tetragonal Ba1 P4 Pd2 (I4/mmm) was studied in r²SCAN, where its rms electron speed at EF equals 0.52 ×10⁶ m/s, its Allen–Dynes logarithmically averaged phonon energy equals 15 meV, its root-mean-square phonon energy ħω_2 weighted by electron–phonon coupling equals 25 meV, its λ⟨ω²⟩ equals 240 meV², its median phonon energy weighted by α²F(ω)/ω equals 13 meV and its maximum phonon energy equals 59 meV.
Within r²SCAN, Sc2RuSi2 (C2/m) is found to have an rms electron speed at EF of 0.21 ×10⁶ m/s, an Allen–Dynes logarithmically averaged phonon energy of 22 meV, a root-mean-square phonon energy ħω_2 weighted by electron–phonon coupling of 27 meV, a λ⟨ω²⟩ of 300 meV², a median phonon energy weighted by α²F(ω)/ω of 21 meV and a maximum phonon energy of 54 meV.
orthorhombic Ca1 Cu1 La1 Si3 (Fmmm) was studied in r²SCAN, where its rms electron speed at EF equals 0.45 ×10⁶ m/s, its Allen–Dynes logarithmically averaged phonon energy equals 20 meV, its root-mean-square phonon energy ħω_2 weighted by electron–phonon coupling equals 24 meV, its λ⟨ω²⟩ equals 230 meV², its median phonon energy weighted by α²F(ω)/ω equals 19 meV and its maximum phonon energy equals 54 meV.
Y2VIr3 (R-3m) was studied in PBEsol+SOC, where its rms electron speed at EF equals 0.41 ×10⁶ m/s, its Allen–Dynes logarithmically averaged phonon energy equals 18 meV, its root-mean-square phonon energy ħω_2 weighted by electron–phonon coupling equals 21 meV, its λ⟨ω²⟩ equals 150 meV², its median phonon energy weighted by α²F(ω)/ω equals 18 meV and its maximum phonon energy equals 35 meV.
NiAs-type PtBi (P63/mmc) was studied in PBEsol+SOC, where its rms electron speed at EF equals 0.86 ×10⁶ m/s, its Allen–Dynes logarithmically averaged phonon energy equals 7.9 meV, its root-mean-square phonon energy ħω_2 weighted by electron–phonon coupling equals 9.3 meV, its λ⟨ω²⟩ equals 45 meV², its median phonon energy weighted by α²F(ω)/ω equals 7.5 meV and its maximum phonon energy equals 22 meV.
Within r²SCAN, hexagonal Sc1 Zn2 (P6_3/mmc) is found to have an rms electron speed at EF of 0.29 ×10⁶ m/s, an Allen–Dynes logarithmically averaged phonon energy of 17 meV, a root-mean-square phonon energy ħω_2 weighted by electron–phonon coupling of 19 meV, a λ⟨ω²⟩ of 160 meV², a median phonon energy weighted by α²F(ω)/ω of 18 meV and a maximum phonon energy of 32 meV.
Tb4Rh7Sb6 (Im-3m) was studied in r²SCAN, where its rms electron speed at EF equals 0.33 ×10⁶ m/s, its Allen–Dynes logarithmically averaged phonon energy equals 12 meV, its root-mean-square phonon energy ħω_2 weighted by electron–phonon coupling equals 14 meV, its λ⟨ω²⟩ equals 92 meV², its median phonon energy weighted by α²F(ω)/ω equals 12 meV and its maximum phonon energy equals 28 meV.
hexagonal Ir1 Ni1 Ti1 (P6_3/mmc) was studied in r²SCAN, where its rms electron speed at EF equals 0.36 ×10⁶ m/s, its Allen–Dynes logarithmically averaged phonon energy equals 19 meV, its root-mean-square phonon energy ħω_2 weighted by electron–phonon coupling equals 22 meV, its λ⟨ω²⟩ equals 190 meV², its median phonon energy weighted by α²F(ω)/ω equals 19 meV and its maximum phonon energy equals 39 meV.
Within PBEsol+SOC, BaCuIn2Sn (I4mm) is found to have an rms electron speed at EF of 0.73 ×10⁶ m/s, an Allen–Dynes logarithmically averaged phonon energy of 9.7 meV, a root-mean-square phonon energy ħω_2 weighted by electron–phonon coupling of 12 meV, a λ⟨ω²⟩ of 56 meV², a median phonon energy weighted by α²F(ω)/ω of 10 meV and a maximum phonon energy of 23 meV.
Within r²SCAN, orthorhombic Nb1 P1 Zr1 (Pnma) is found to have an rms electron speed at EF of 0.40 ×10⁶ m/s, an Allen–Dynes logarithmically averaged phonon energy of 24 meV, a root-mean-square phonon energy ħω_2 weighted by electron–phonon coupling of 27 meV, a λ⟨ω²⟩ of 270 meV², a median phonon energy weighted by α²F(ω)/ω of 23 meV and a maximum phonon energy of 48 meV.
tetragonal Rh1 Si3 Th1 (I4mm) was studied in PBEsol+SOC, where its rms electron speed at EF equals 0.54 ×10⁶ m/s, its Allen–Dynes logarithmically averaged phonon energy equals 19 meV, its root-mean-square phonon energy ħω_2 weighted by electron–phonon coupling equals 26 meV, its λ⟨ω²⟩ equals 240 meV², its median phonon energy weighted by α²F(ω)/ω equals 18 meV and its maximum phonon energy equals 52 meV.
Within r²SCAN, orthorhombic Ga1 Ni2 Y2 (Immm) is found to have an rms electron speed at EF of 0.44 ×10⁶ m/s, an Allen–Dynes logarithmically averaged phonon energy of 14 meV, a root-mean-square phonon energy ħω_2 weighted by electron–phonon coupling of 16 meV, a λ⟨ω²⟩ of 97 meV², a median phonon energy weighted by α²F(ω)/ω of 15 meV and a maximum phonon energy of 26 meV.
hexagonal Ba1 Pd5 (P6/mmm) was studied in r²SCAN, where its rms electron speed at EF equals 0.38 ×10⁶ m/s, its Allen–Dynes logarithmically averaged phonon energy equals 9.5 meV, its root-mean-square phonon energy ħω_2 weighted by electron–phonon coupling equals 12 meV, its λ⟨ω²⟩ equals 56 meV², its median phonon energy weighted by α²F(ω)/ω equals 9.7 meV and its maximum phonon energy equals 30 meV.
cubic In2 Li1 Pd1 (Fm-3m) was studied in r²SCAN, where its rms electron speed at EF equals 1.14 ×10⁶ m/s, its Allen–Dynes logarithmically averaged phonon energy equals 9.5 meV, its root-mean-square phonon energy ħω_2 weighted by electron–phonon coupling equals 15 meV, its λ⟨ω²⟩ equals 84 meV², its median phonon energy weighted by α²F(ω)/ω equals 9.0 meV and its maximum phonon energy equals 41 meV.
LuNi2Ge2 (I4/mmm) was studied in r²SCAN, where its rms electron speed at EF equals 0.51 ×10⁶ m/s, its Allen–Dynes logarithmically averaged phonon energy equals 12 meV, its root-mean-square phonon energy ħω_2 weighted by electron–phonon coupling equals 16 meV, its λ⟨ω²⟩ equals 130 meV², its median phonon energy weighted by α²F(ω)/ω equals 11 meV and its maximum phonon energy equals 35 meV.
monoclinic Ag1 In3 Sr2 (Cm) was studied in r²SCAN, where its rms electron speed at EF equals 0.50 ×10⁶ m/s, its Allen–Dynes logarithmically averaged phonon energy equals 8.4 meV, its root-mean-square phonon energy ħω_2 weighted by electron–phonon coupling equals 10 meV, its λ⟨ω²⟩ equals 43 meV², its median phonon energy weighted by α²F(ω)/ω equals 8.2 meV and its maximum phonon energy equals 19 meV.